Simulation summary

α-cristobalite SiO2 (101) with silanol number α_OH = 4.9 nm⁻² (single silanols), N atom (in a molecule with no bond to the surface; bonded to 2 C and Si; accepting an H bond from O) of intact adsorbed SiH3(NEt2), surface coverage 0.61 nm⁻² by r²SCAN ΔSCF on r²SCAN+rVV10 geometries (remark: not checked against measurements) => core-level N 1s binding-energy shift (relative to N bonded to 2 C and Si in gaseous SiH3(NEt2)) 0.44 eV, initial-state part of the N 1s shift (relative to N bonded to 2 C and Si in gaseous SiH3(NEt2)) 1.21 eV, final-state (screening) part of the N 1s shift (relative to N bonded to 2 C and Si in gaseous SiH3(NEt2)) -0.77 eV
antiparallel bilayer of H-WTe2 on HfS2 sliding from AbC AcA to AbC BaB stacking, bottom-up stacking notation, uppercase anions, strained into a commensurate 1×1 cell by LDA (remark: not checked against measurements) => lattice const. 3.516 Å
gas-phase dissociative ionization e⁻ + TaO(OH)(OtBu)2 → TaO(OtBu)2⁺ + OH + 2 e⁻ by PBE0-D3(BJ)//ωB97X-D3(BJ) (remark: not checked against measurements) => thermochemical onset at 0 K 12.24 eV
GaN, N self-interstitial adjacent to Ga-site In, overall spin moment 1 μB when the defect charge is +2, 2 μB when it is +1 by r²SCAN + one-dimensional multiphonon theory with HSE06 coupling (remark: the pair isn't bound at some charges; one charge would lose its carrier to a band; depends on where the coupling is taken; such values missed their lab check badly, and real capture can be far faster) => σ_p (direct multiphonon, 300 K, q = +1) 1.9e-20 cm²
carbon adatom on vanadium (110) by GGA-PBEsol (remark: the same calculation in r2SCAN+rVV10 missed its lab check on barriers; it may sink or react before it hops) => lowest hopping diffusion barrier 1.045 eV
freestanding HfO2 membrane with (010) faces and 6 cation layers, derived from the polar oIII polymorph (Pca2_1), polar axis c, 2×1 cell, bare, doped with 1 Al for Hf and 1 interstitial H per 53 Å² cell, dopants in the middle layers by r²SCAN+rVV10 (remark: not checked against measurements; its sign can depend on which middle layer the dopants took) => dopant-induced change in the vacuum energy difference across the slab (surface with higher E_vac before doping minus the opposite surface) -0.55 eV
rutile SnO2 in P42/mnm, Hg on Sn's site, charge +1, spin 1/2, about C2h symmetry, nucleus: Sn with 6 O at 2.03 to 2.07 Å, 2.04 Å from the atom with the most spin, mean of 2 alike by HSE => ∫(ρ↑ − ρ↓) dV over the atom's Voronoi cell -0.001 electrons, s-orbital spin population in the atom's PAW sphere -0.003 electrons, net p-electron spin within the atom's projector augmented-wave sphere -0.002 electrons, d-projected spin magnetization within the atom's PAW sphere 0.004 electrons, f component of the site's PAW-sphere spin magnetisation 0.001 electrons
a-In–Ga–Zn–O with cation ratio In:Ga:Zn = 5:1:6, In atom (with a share of the trapped electrons; neighbours O at 2.18, 2.18, 2.20, 2.20 and 2.47 Å; nearest metal In at 2.89 Å; 1.91 Å from the defect) at an O vacancy (charge 0; the missing O was bonded to 2 In and 2 Zn; nearest metals In at 1.6 Å, In at 1.9 Å, Zn at 2.3 Å, Zn at 2.7 Å and Zn at 2.9 Å) by HSE06 ΔSCF on r²SCAN geometries (remark: not checked against measurements; a learned potential made the glass) => In 3d core-level binding energy shift relative to the In average in the defect-free film -0.16 eV
splitting of Mo(PF3)2* into Mo(PF3)* and PF3* on the Mo5Si3(110) surface with silicon as the outermost layer by harmonic transition-state theory on RPBE//rev-vdW-DF2 (remark: a ligand is bound by another atom than usual; an earlier saddle may be higher) => log10(k_rev/s⁻¹) at 300 °C, per site at unit coverages 2.0
the second intermediate in the aqueous cleavage of the Sc-O bond of Sc(OH)2(H2O)-OSc(OH)2(H2O) (a cluster model of Sc2O3) by H2O2 (keeping its O-O bond), 3 further explicit waters, etchant at 1 mol/L, a path on which the metal first binds the new group; at this point: with the bond whole and a new group other than water on the metal by B3LYP-D4/C-PCM => r(Sc–O_leaving) 2.100 Å
BN in F-43m, B-site Gd by DD-RSH-CAM (remark: a charge may not be stable; 4f levels left out) => (2+/+) defect level above the top of the valence band 0.09 eV, (2+/+) defect level below the bottom of the conduction band 6.45 eV
aqueous conversion of [Ti(C2O4)(H2O)4]⁺ (octahedral, doublet, ligand bound by 2 carboxyl O) to [Ti(C2HO4)(OH)(H2O)4]⁺ (octahedral, doublet, ligand bound by 1 carboxyl O, protonated at carboxyl O), balanced by liquid water; ligand, in any protonation state: oxalate by PBE0-D3(BJ)/SMD//B3LYP-D4 with no outer waters (remark: not checked against measurements) => change in standard Gibbs free energy at 25 °C 29.1 kJ/mol